At the B2GP-PLYP-D3(BJ)//ωB97X-D3(BJ) level, the gas-phase dissociative electron attachment e⁻ + HfCp(OH)2 → HfCp(OH) + OH⁻ (remark: not checked against measurements) shows a thermochemical reaction threshold ΔE(0 K) of 3.85 eV.